First-principles data

| formula | symmetry | system | method | remark | density of states within about 0.2 eV of the Fermi level [states/eV per atom] |
|---|---|---|---|---|---|
| (10-10)-oriented L11 NiCu surface | R-3m | 5.7 Å slab | DFT-LDA | - | 1.321 |
| rock-salt TiC | Fm-3m | - | WC | - | 0.150 |
| (11-20)-oriented trigonal barium disilicide surface | P-3m1 | 4.1 Å slab | r2SCAN meta-GGA | doubtful | 0.239 |
| (100)-oriented ScCu<sub>2</sub>PS<sub>2</sub> surface | I4/mmm | 5.5 Å slab | DFT (PBEsol) | - | 0.676 |